Computed values

With ωB97X-D3(BJ), we obtain for the gas-phase oxidative addition Rh(MeCp) + SiH2Cl2 → Rh(SiH2Cl)(MeCp)Cl an entropy of reaction at 298 K and 1 bar of -178.1 J/(mol K) and a zero-point vibrational energy contribution to the heat of reaction of 5.9 kJ mol⁻¹.
With PBEsol + Landauer transport, we obtain for the (311) twin boundary in C11b WSi2 (remark: the same calculation in r2SCAN missed its lab check on pure metals' clean boundaries; sensitive to the cell, as the crystal has few channels) a specific resistance of 14.6 fΩ m², a mean electron reflection probability of 67.4 % and a Landauer G/A of 0.04623 ×10¹⁵ S/m².
Calculations on cyclo-C(CHCH3)CHCHCHCHCH_ads at the Ru(10-11) surface with RPBE//rev-vdW-DF2 (remark: the same calculation in rev-vdW-DF2 missed its lab check) yield a ΔE_form (ref. CH4(g) and H2(g)) of 7.90 eV.
Calculations on interstitial Zr (Zr_i) in monoclinic ZrO2 (charge -1, spin 1/2, about C1 symmetry, nucleus: O with 4 Zr at 2.14 to 2.26 Å, 2.15 Å from the atom with the most spin) with HSE (remark: the sign means little, as η is near 1) yield a CQ(¹⁷O) of -0.57 MHz and an asymmetry parameter η of 0.99.
Calculations on AlBr2(ads) on Mo(110) with r2SCAN+rVV10//rev-vdW-DF2 (remark: the same calculation in rev-vdW-DF2 missed its lab check; some starts fell apart, so it may be short-lived) yield a formation energy w.r.t. Al(s) + HBr(g) + H2(g) of -4.15 eV.
With PBE0-D3(BJ)/SMD//B3LYP-D4 with no outer waters, we obtain for the aqueous conversion of [MoF3(OH)3]²⁻ (octahedral, triplet) to [MoOF3(OH)]²⁻ (trigonal bipyramidal, singlet) (balanced by liquid water) (remark: not checked against measurements; a species may have a lower form) a ΔG⦵ at 25 °C of 53.8 kJ mol⁻¹.
With RPBE on rescaled rev-vdW-DF2 geometries, we obtain for the Al-terminated (001) surface of θ-CuAl2 with one first-layer Al atom replaced by Ti (remark: the same calculation in rev-vdW-DF2 missed its lab check on pure metals) a substitutional formation energy E_form (Ti supplied by solid titanium, Al removed to solid aluminum) of 0.22 eV and a ΔE_seg (this site minus the equivalent site at 4.7 Å depth) of 0.51 eV.
With rev-vdW-DF2//r2SCAN+rVV10, we obtain for the reaction O-H* + MoCl5 → O-MoCl4* + HCl on TiN(111), with a full layer of O in the places of the next N, and H on one O in three (0.93 nm² cell) (remark: r2SCAN+rVV10 missed its lab check on barriers; includes a rearrangement of the surface; the saddle may be that of another motion) an activation barrier from the adsorbed state of 0.77 eV.
With ωB97M-V/SMD//B3LYP-D4, we obtain for the breaking of the Si–O bond by aqueous H3PO4 in a Si(NHSiH3)(OSiH3)(OH)-OSiH3 cluster representing silicon oxynitride (associative pathway, 3 additional explicit waters, etchant concentration 1 mol/L) (remark: this method missed its lab check) a gas-phase electronic energy component of the Gibbs free energy of activation at 25 °C of -62.2 kJ mol⁻¹, a continuum solvation component of the Gibbs free energy barrier at 25 °C of 40.6 kJ mol⁻¹, a zero-point energy contribution to the Gibbs free energy of activation at 25 °C of 19.3 kJ mol⁻¹, a thermal enthalpy term in the activation free energy at 25 °C of -7.5 kJ mol⁻¹ and a ΔG‡ − ΔH‡ at 25 °C (entropic term, −TΔS‡) of 75.6 kJ mol⁻¹.
With HSE06 (partly with r2SCAN force constants) + Boltzmann transport (3- and 4-phonon and isotope scattering), we obtain for monoclinic HfO2 (P21/c) (300 K, relaxation-time approximation) (remark: the host's anharmonic force constants fit less well than usual) a phonon frequency f_10 at 10% of the accumulated κph of 0.72 THz, a phonon frequency f_50 at 50% of the accumulated κph of 2.3 THz and a phonon frequency f_90 at 90% of the accumulated κph of 7.1 THz.
Calculations on B19 WIr (r²SCAN meta-GGA geometry, axes labelled c, a, b from longest to shortest) with PBEsol + Boltzmann transport with a constant relaxation time (remark: the same calculation in r2SCAN missed its lab check on Hall coefficients for a constant mean free path) yield an initial slope dρ_H/dB of the ordinary Hall resistivity for B ∥ a at 295 K (negative if electron-like) of 2.15 ×10⁻¹⁰ m³/C, a normal Hall coefficient at 295 K (low field along b, negative for n-type conduction) of 2.79 ×10⁻¹⁰ m³/C, an ordinary part of the weak-field Hall coefficient at 295 K for H//c (RH < 0 if electron-like) of 1.25 ×10⁻¹⁰ m³/C and an orientation-averaged normal Hall coefficient at 295 K (low field, negative for n-type conduction) of 2.06 ×10⁻¹⁰ m³/C.
Calculations on an O atom (bonded to 1 Ga and 2 Zn; 4.00 Å from the defect) at an O vacancy holding one H (charge -1; as H on metal; the missing O was bonded to 1 Ga and 2 Zn; nearest metals Ga at 1.7 Å, Zn at 1.9 Å, Zn at 2.1 Å, Ga at 3.2 Å and Ga at 3.6 Å) in InGaZnO4 (amorphous) with LAK on r2SCAN geometries (remark: such values missed their lab check; a learned potential made the glass; it may ionize in a larger cell; metals trap two of the electrons, and in HSE06 such forms are almost never as stable as charge +1) yield an electric quadrupole coupling constant C_Q of the O-17 nucleus of 5.05 MHz.
With ωB97M-V//r2SCAN+rVV10, we obtain for HNMe2 adsorbed on α-cristobalite SiO2(101) with 4.9 F per nm² (coverage 0.61 × 10¹⁴ cm⁻², molecular state) (remark: not checked against measurements) a binding energy to the surface (negative if bound) of -0.70 eV.
With rev-vdW-DF2//r2SCAN+rVV10, we obtain for SiF4 on Ge(100)-(2×1) with each dimer atom capped by a single Cl (coverage 0.78 × 10¹⁴ cm⁻², molecular state) (remark: not checked against measurements) a binding energy to the surface (negative if bound) of -0.12 eV.
Calculations on a F–vacancy defect pair (F_O–Vac_In) in cubic In2O3 (net charge -2, on the indium lattice site with 6 In–O bonds of 2.18 Å) with r²SCAN (remark: such values missed their lab check) yield an O 1s ΔBE (initial state, defective minus perfect crystal, 2-atom average at 2.5 Å from the defect center) of -1.40 eV, an O 1s ΔBE (initial state, defective minus perfect crystal, 2-atom average at 2.9 Å from the defect center) of -1.58 eV, an initial-state O 1s core-level shift ΔEB with respect to the perfect crystal for the atom at 3.2 Å from the defect centre of -0.44 eV, an initial-state O 1s core-level shift ΔEB with respect to the perfect crystal for the atom at 3.3 Å from the defect centre of -0.45 eV, an O 1s binding energy shift from the defect-free crystal in the initial-state approximation, for one atom 3.5 Å from the defect centre (lower value of 2 site types at this distance) of -0.75 eV and an initial-state O 1s core-level binding energy shift relative to the pristine crystal for an atom 3.5 Å from the defect center (higher value of 2 inequivalent site types at that distance) of -0.27 eV.
Calculations on polar o-Hf0.5Zr0.5O2 with 6.25% of the cations replaced by Ga and 1.56% of the O sites left vacant as compensation ((111)-oriented film, ε = -1% (biaxial), one Hf15Zr15Ga2O63 special quasirandom structure, monodomain, x1 along the long cell axis, x3 along P referenced to fluorite) with DFT-LDA (remark: not checked against measurements) yield a d33,f (clamped film, out-of-plane) of -4.70 pm/V.
With ωB97M-V//ωB97X-D3(BJ), we obtain for dissociative electron attachment to gas-phase ZrCl3(OSiH3) yielding ZrCl2(OSiH3)⁻ + Cl (remark: not checked against measurements) a thermochemical threshold at 0 K of 3.78 eV.
Calculations on gaseous NbI5 (name: niobium pentaiodide) with binary-encounter-Bethe (BEB) theory on Hartree-Fock orbitals with an ωB97M-V threshold (remark: not checked against measurements; its ionization threshold is unsure; Hartree-Fock's electronic state may differ from DFT's) yield a total electron impact ionisation cross-section at 70 eV of 29.2 Å², a total electron impact ionisation cross-section at 100 eV of 26.7 Å², a total electron impact ionisation cross-section at 200 eV of 19.5 Å², a total electron impact ionisation cross-section at 500 eV of 10.7 Å² and a total electron impact ionisation cross-section at 1000 eV of 6.33 Å².
Calculations on a substitutional P impurity at the Al site (P_Al) in 2H-AlN (charge -3, spin 1/2, about C1 symmetry, nucleus: Al with 4 N at 1.85 to 1.90 Å, 5.64 Å from the atom with the most spin) with PBEsol on HSE06 geometries (remark: this charge is never the stable one) yield a ²⁷Al nuclear quadrupole coupling constant (NQCC) of 3.18 MHz and a Voronoi spin population of the atom of 0.003 electrons.
Calculations on H* on clean β-Si3N4(10-10) (areal density of adsorbates: 0.76 nm⁻²) with ωB97M-V//r2SCAN+rVV10 (remark: not checked against measurements) yield a binding energy to the surface (negative if bound) of -3.25 eV and an adsorption energy relative to ½ H2 of -0.90 eV.
Calculations on adsorbed HfCl4 on bare Nb(110) (coverage 0.81 × 10¹⁴ cm⁻², molecular state) with rev-vdW-DF2 (remark: the same calculation in r2SCAN+rVV10 missed its lab check; partly dissociated, with a bond stretched by over 18%; at best metastable, as a reacted form is lower in r2SCAN+rVV10) yield a binding energy to the surface (negative if bound) of -2.93 eV.
Calculations on an In atom (bonded to 6 O; 3.17 Å from the defect) at interstitial H (charge +1; as a hydroxyl; nearest metals Zn at 2.3 Å, In at 2.6 Å, Ga at 2.7 Å, In at 2.7 Å and In at 2.9 Å) in amorphous In-Ga-Zn oxide (In:Ga:Zn = 4:1:1) with LAK on r2SCAN geometries (remark: such values missed their lab check, which had only other elements; a learned potential made the glass; includes a lasting rearrangement of the glass) yield a ¹¹⁵In quadrupolar coupling constant C_Q of -153 MHz.
Calculations on the gas-phase reaction Hf(MeCp)2Me(OMe) + NH3 → Hf(MeCp)2(NH2)(OMe) + CH4 with transition-state theory on PBE0-D3(BJ) (remark: not checked against measurements; the barrier from the reactants' complex may be much higher) yield a log10 of the effective first-order rate constant in s⁻¹ for 100 Pa of coreactant at 200 °C of -8.9, a log10 of the effective first-order rate constant in s⁻¹ for 100 Pa of coreactant at 300 °C of -6.9 and a log10 of the effective first-order rate constant in s⁻¹ for 100 Pa of coreactant at 400 °C of -5.6.
With r2SCAN+rVV10, we obtain for EtSH adsorbed on hydroxylated wurtzite ZnO(10-10), with 3.0 terminal OH, 3.0 bridging OH and 3.0 H2O per nm² (coverage 0.75 per nm², intact) (remark: at best metastable, as a reacted form is lower in r2SCAN+rVV10) a shortest H···O hydrogen-bond distance (adsorbate S-H donor) of 2.28 Å.
Calculations on the gas-phase dissociative ionization e⁻ + Si(nPr)Cl2 → SiCl2⁺ + nPr + 2 e⁻ with r2SCAN-D4//ωB97X-D3(BJ) (remark: not checked against measurements) yield a thermochemical threshold at 0 K of 11.32 eV.
Calculations on the reaction H* + H* → H2(g) (recombinative desorption) at neighbouring atoms of two dimers in one row (Si-H and Si-H) on H-covered Si(001)-2×1, with one Ge atom in the nearest like top site that isn't bonded to the site (2.36 nm² cell) with r2SCAN+rVV10 (remark: not checked against measurements) yield a ΔE_rxn (separated products) of 2.31 eV, an energy of reaction to the adsorbed products (desorption not included) of 2.27 eV and a desorption energy of the gas-phase product of 0.04 eV.
Calculations on an In atom (neighbours O at 2.06, 2.10, 2.11, 2.17 and 2.17 Å; nearest metal Zn at 3.07 Å; 4.1 Å from the defect) at an O vacancy (charge +1; the missing O was bonded to 3 In and 1 Zn; nearest metals In at 2.0 Å, Zn at 2.0 Å, In at 2.4 Å, In at 2.8 Å and Zn at 3.7 Å) in amorphous indium gallium zinc oxide with an atomic ratio of In:Ga:Zn = 1:1:2 with HSE06 on r2SCAN geometries (remark: not checked against measurements; a learned potential made the glass; this method's Ga and In couplings were 30 to 70% too small in two measured radicals; the isotropic part lacks core polarization; this form is never the stable one in HSE06) yield an isotropic hyperfine constant A_iso of ¹¹⁵In of 169 MHz, a ¹¹⁵In A-tensor principal value (smallest by absolute value) of 165 MHz, a principal value of A(¹¹⁵In) with the second-largest magnitude of 166 MHz and a largest-magnitude principal value of the ¹¹⁵In hyperfine tensor of 177 MHz.
With optB88-vdW//rev-vdW-DF2, we obtain for the reaction Al(N(CH3)2)(Me-amd)* → Al(Me-amd)* + N(CH3)2* on Al-terminated RuAl(100) (Me-amd: N,N'-dimethylacetamidinate) (remark: this method puts whole depositions too far uphill) a ΔrE for separately adsorbed species of 0.31 eV.
With RPBE, we obtain for Ru self-diffusion along the coincidence interface of Ru(0001) with TiN(001) (matched at 16:11 surface cells, rotated by 4.3°, TiN strained by 3.1% and -0.2%) (remark: the same calculation in r2SCAN missed its lab check; an idealized interface) a [2-1-10] diffusion activation energy, migration plus any defect formation of 2.34 eV, a [01-10] diffusion activation energy, migration plus any defect formation of 2.34 eV and an activation energy in the easiest direction minus the bulk value of -2.57 eV.
Calculations on the elementary step CH3CHCH* → CH3CCH* + H* on the Si-terminated (011) surface of IrSi (axes b < a < c) with RPBE//rev-vdW-DF2 (remark: not checked against measurements) yield a ΔrE for separately adsorbed species of 0.23 eV.
Calculations on a substitutional Rh impurity at the Al site (Rh_Al) in corundum (Al2O3) (1 × 10²⁰ neutral defects per cubic centimeter) with HSE06 (partly with r2SCAN force constants) + T-matrix and Boltzmann transport (remark: the same calculation in r2SCAN missed its lab check) yield an average phonon-defect scattering rate at 2 THz of 0.83 ns⁻¹, an average phonon-defect scattering rate at 3 THz of 4.9 ns⁻¹, an average phonon-defect scattering rate at 4 THz of 20 ns⁻¹, an average phonon-defect scattering rate at 6 THz of 130 ns⁻¹, an average phonon-defect scattering rate at 8 THz of 100 ns⁻¹ and an average phonon-defect scattering rate at 12 THz of 92 ns⁻¹.
With ωB97X-D3(BJ), we obtain for the transition state of the gas-phase reaction Ru(cyclo[CHCHCHCHN])(EtCp) + Si(OH)(OSiH3)3 → Ru(EtCp)(OH) + Si(OSiH3)3(cyclo[NCHCHCHCH]) (singlet path; second reactant: a molecular model of a lone silanol; surface modeled: silica) an interatomic distance R(Si-N) of the incipient bond of 1.94 Å and a Mayer bond order of the forming Si-N bond of 0.78.